Computed values

formula & case & theory & remark & principal component of A(⁵⁹Co) with the smallest absolute value [MHz] & intermediate-magnitude principal value of the ⁵⁹Co hyperfine tensor [MHz] & ⁵⁹Co A-tensor principal component (largest in magnitude) [MHz] & core-polarization contribution to the isotropic hyperfine coupling of ⁵⁹Co [MHz] \\
\hline
hexagonal La$_{2}$O$_{3}$ & La-site Co, charge 0, spin 2, about Cs symmetry, nucleus: Co with 4 O at 1.83 to 1.95 Å, part of the defect and with the most spin & hybrid DFT (HSE06) & transition-metal guests' couplings missed their lab check; the orbital term is left out, and may be large & -28.5 & -162 & -169 & -195 \\